crystal  symmetry  case  functional  remark  result
cubic ordered Ta$_{0.5}$Nb$_{0.5}$C  Fd$\bar{3}$m, no. 227  H$_{i}$ center  r2SCAN meta-GGA  -  binding energy of one added H atom -1.81 eV; volume that one added H atom takes up 3.9 Å³; change of the cell's net moment with one H atom added 0.00 μB
orthorhombic BaSc$_{2}$Se$_{4}$  Pmmn, no. 59  -  r2SCAN meta-GGA  -  volume 29.3 Å³ per atom
Re5Al8  I4/m  -  r2SCAN meta-GGA  -  formation energy -0.13 eV per atom
triclinic Ba$_{6}$Sr$_{4}$V$_{6}$O$_{25}$  P1, no. 1  -  HSE06 hybrid DFT  -  computed least direct gap 3.73 eV
Eu2Mo3O12  C2/c  -  r2SCAN+U  -  formation energy -2.42 eV per atom
orthorhombic W$_{3}$TeS$_{5}$  Cmc2$_{1}$, no. 36  -  r2SCAN+rVV10  -  formation energy -0.76 eV per atom
orthorhombic MnFeB$_{2}$  Pmc2$_{1}$, no. 26  double counting: fixed, kelvin: 600  r2SCAN+DMFT at 600 K with a fixed double counting, paramagnetic  -  paramagnet's gap by DMFT 0.0 eV; largest instantaneous local moment along one axis by DMFT 2.20 μB
NaSiTe2  P-421c  -  r2SCAN+rVV10  -  volume 33.2 Å³ per atom
orthorhombic Ba$_{8}$Sn$_{3}$Sb$_{4}$O$_{24}$  Cmmm, no. 65  -  HSE06 hybrid DFT  -  computed band gap 1.97 eV
trigonal GeSi$_{4}$H$_{2}$  P$\bar{3}$m1, no. 164  -  r2SCAN+D4  -  net magnetic moment 0.00 μB per atom
hexagonal Tc$_{3}$Ni  P6$_{3}$/mmc, no. 194  (20$\bar{2}$1) surface, no spin  r2SCAN meta-GGA  -  work function 4.86 eV
monoclinic vanadium dioxyfluoride  P2$_{1}$/c, no. 14  (210) surface  r2SCAN+rVV10  -  surface energy 0.32 J/m²
TaSbO5  P21/c  -  the study of doping limits (r2SCAN, against HSE06's band edges)  -  p-type doping limit above the valence-band top 1.55 eV; n-type doping limit below the conduction-band bottom -1.20 eV
trigonal Zr$_{6}$HgAl$_{6}$C$_{9}$Sb$_{2}$  P$\bar{3}$m1, no. 164  -  r2SCAN+rVV10  -  volume 14.6 Å³ per atom
calcium carbide-II  C2/c, no. 15  -  HSE06 hybrid DFT  -  computed least direct gap 4.03 eV
tetragonal BaMgC  P4/nmm, no. 129  -  r2SCAN meta-GGA  the magnetic order is undecided  largest atomic moment 0.27 μB; magnetisation 0.08 T; size of the spin polarisation at Fermi level 43 %; lead of parallel spins over the best other order 3 meV per magnetic atom